Formula  Space group  Case  Theory  Computed band gap [eV]  measured
PbBrI  P3m1  -  LDA  2.05  -
trigonal Mg2 O3 Zn1  P3̄m1  under biaxial strain of +2% in the (0001) plane  GW (G0W0@PBE)  5.29  -
GaBN2  P-62m  at 1 GPa  r2SCAN+rVV10  2.62  -
tetragonal Cs2 Cu1 F6 Sb1  P4/mmm  under 10 GPa pressure  PBEsol  0.00  -
trigonal Au3 Cs1 O2  P3̄m1  -  HSE06@PBE  2.62  -
GaAlN2  P4/mmm  +1.6% biaxial strain in the (001) plane  WC  0.84  -
trigonal Co5 Fe1 Pd2  P3m1  -  r2SCAN  0.00  -
tetragonal mercury thiogallate  P4̄2m  -  PBE  1.17  HgGa2S4 (defect chalcopyrite, I-4): band gap = 2.84 eV (298 K)